DFT results

DFT-r2SCAN gives a neutral vacancy on the copper sublattice (14-fold site) in MgTiCu4 in P4/mmm (24-atom simulation cell, with respect to the elemental phases) an E_f of 1.3 eV.
DFT-PBEsol gives a neutral aluminum-on-silver antisite defect in Ca2AgAl7 in P4mm (40-atom simulation cell, with respect to the elemental phases) (remark: doubtful) an E_f of 0.6 eV.